formula & symmetry & system & theory & result \\
\hline
PtSiS & - & (100)-oriented film, film thickness ~9 Å & N12-SX & electron affinity (EA) 4.5 eV \\
Mn$_{2}$Co$_{4}$Ga$_{2}$C & I4/mmm & - & HSE06 hybrid DFT & D(E) averaged from about 0.2 eV below to about 0.2 eV above E$_{F}$ 0.162 states/eV per atom; spin polarization near the Fermi level 83.57 %; maximum local spin moment 3.096 μB \\
Ni3AuC & Pm-3m & N substituting for C, 1 in 7 & DFT (PBEsol) & substitution energy E$_{sub}$ -0.8 eV \\
ordered Cs$_{0.5}$Rb$_{0.5}$LaO$_{2}$ & P$\bar{6}$m2 & Sr replacing La (Sr$_{La}$), substituted fraction x = 1/8 & r2SCAN meta-GGA & a-axis length 3.750 Å; unit cell dimension c 13.42 Å; ⟨d$_{NN}$⟩ (dopant site, 6-fold coordination) 2.561 Å; change in cell volume per atom -0.090 % \\
chromium diarsenide (CrAs$_{2}$) & C2/m & (100) face, 7.6-Å-thick slab & DFT (PBEsol) & specific surface energy 1.1 J/m^2 \\
ZrTi$_{2}$C$_{3}$ & I4/mmm & N replacing C (N$_{C}$) (next to 2 Ti and 4 Zr), substituted fraction x = 1/15 & HSE06 hybrid DFT & D(E) averaged from about 0.4 eV below to about 0.4 eV above E$_{F}$ 0.116 states/eV per atom \\
ordered Hf$_{0.4}$Zr$_{0.4}$Ti$_{0.2}$Se$_{2}$ & Cm & free-standing 2D crystal, 2L & optPBE-vdW & calculated E$_{g}$ 0.2 eV \\
η-Ti3N2 & R-3m & (11-20) surface, 7.5 Å film & DFT (PBEsol) & specific surface energy 2.9 J/m^2 \\